Simulation summary

Crystal & Space group & Functional & Remark & Maximum zone-center phonon frequency (no LO-TO splitting) [cm^-1] \\
\hline
orthorhombic Mg3HgSe4 & Pmm2 & SevenNet-l3i5 (machine-learned potential) & without LO-TO splitting & 289 \\
monoclinic Y3AsS & P2_1/m & PET-MAD-S 1.6 (machine-learned potential) & without LO-TO splitting & 312 \\